{"formula": "WO2", "case": "sheet", "xc": "PBEsol", "electron affinity [eV]": 4.91}
{"formula": "ZrS2", "case": "sheet", "xc": "r2SCAN", "electron affinity [eV]": 5.23}
{"formula": "GaInS2", "case": "2D sheet", "xc": "PBE", "remark": "doubtful", "electron affinity [eV]": 4.44}
{"formula": "tin disulfide", "case": "2D sheet", "xc": "HSE06", "electron affinity [eV]": 4.92}
{"formula": "boron antimonide", "case": "2D sheet", "xc": "SCAN", "electron affinity [eV]": 4.17}
{"formula": "Y2MgH8", "case": "2D sheet", "xc": "HSEsol", "electron affinity [eV]": 3.68}
{"formula": "Al2SeS", "case": "2D sheet", "xc": "LDA", "electron affinity [eV]": 4.11}
{"formula": "tin selenide", "case": "2D sheet", "xc": "RPBE", "electron affinity [eV]": 3.20}
{"formula": "CaH2O2", "case": "sheet, +1.5% biaxial strain in its plane", "xc": "revPBE+D3(BJ)", "electron affinity [eV]": 1.15}
{"formula": "BiSbSe2Te", "case": "sheet", "xc": "HSE06", "electron affinity [eV]": 4.54}
{"formula": "Ge2SSe3", "case": "2D sheet, in the unit cell of Sn2SSe3", "xc": "rSCAN", "remark": "doubtful", "electron affinity [eV]": 6.22}
{"formula": "NbBiS2Se2", "case": "2D sheet, in-plane εxx = εyy = +3%", "xc": "PBE", "remark": "doubtful", "electron affinity [eV]": 5.14}